Computed values

HSE06 run on scheelite-type SrMoO₄, iridium on the strontium site (Ir_Sr), 1 in 4 finished: substitutional energy = 9.03 eV
r2SCAN run on NaCl-type GaTe, germanium on the gallium site (Ge_Ga), 1 in 27 finished: substitutional energy = 0.53 eV
r2SCAN run on Sr₂Pd₃AuGa₄ (P4̄m2), aluminum on the gallium site (Al_Ga) (site 1 of 3), 1 in 16 finished: substitutional energy = -0.06 eV
LDA run on ordered HfGa₀.₅Al₁.₅ (R3̄m), scandium on the hafnium site (Sc_Hf), 1 in 8 (remark: doubtful: it includes the strain energy of another functional's geometry) finished: substitutional energy = -0.20 eV
HSE06 run on CdGa₅Al₅O₁₆ (Cm), germanium on the gallium site (Ge_Ga) (site 3 of 4), 1 in 5 (remark: doubtful: it includes the strain energy of another functional's geometry) finished: substitutional energy = 2.89 eV
MACE-MPA-0 (machine-learned potential) run on Hf5N2 (P-1), Ti substituting for Hf (site 3 of 3), 1 in 20 finished: substitutional energy = 0.12 eV
PBEsol run on Zr₆CuBi₂ (P31m), antimony on the bismuth site (Sb_Bi), 1 in 6 finished: substitutional energy = -0.88 eV
r2SCAN run on Sc₃VRu₄ (P4/mmm), lanthanum on the scandium site (La_Sc) (14-fold site), 1 in 12 (remark: doubtful) finished: substitutional energy = 1.95 eV
PBEsol run on In4Ga3As3Sb4 (P1), P substituting for As (next to 4 In), 1 in 6 finished: substitutional energy = 0.02 eV
r2SCAN run on Pd₅Sn (C2/m), indium on the palladium site (In_Pd) (site 3 of 3), 1 in 30 finished: substitutional energy = -0.64 eV
r²SCAN+rVV10 run on Zn₇S₄Se₃ (R3m), arsenic on the selenium site (As_Se) (site 1 of 3), 1 in 9 finished: substitutional energy = 2.13 eV
HSE06 run on X1-Lu₂SiO₅, selenium on the oxygen site (Se_O) (site 2 of 5), 1 in 20 finished: substitutional energy = 4.49 eV
rVV10 run on ZnC (P-3m1), Si substituting for C, 1 in 18 finished: substitutional energy = 2.94 eV
PBEsol run on Pd₄Si (Fdd2), tin on the silicon site (Sn_Si), 1 in 6 (remark: doubtful) finished: substitutional energy = 0.59 eV
MS-PBEl run on BaMgF₄ (Cmc2₁), zinc on the magnesium site (Zn_Mg), 1 in 4 (remark: doubtful: it includes the strain energy of another functional's geometry) finished: substitutional energy = 3.85 eV
SevenNet-0 (machine-learned potential) run on Rh₇In (Fm3̄m), silver on the indium site (Ag_In), 1 in 4 finished: substitutional energy = 1.88 eV